Formula & Symmetry & Functional & Drude plasma energy ħΩ_p [eV] & v_F,rms [×10⁵ m/s] & Figure of merit ρ_0λ [×10⁻¹⁶ Ω m²] & min. plasma freq. [eV] & Largest principal plasma frequency [eV] & ρλ along the most favorable axis [×10⁻¹⁶ Ω m²] \\
\hline
BaSrIn & I4mm & r2SCAN & 3.19 & 5.46 & 28.5 & 2.48 & 3.49 & 24.5 \\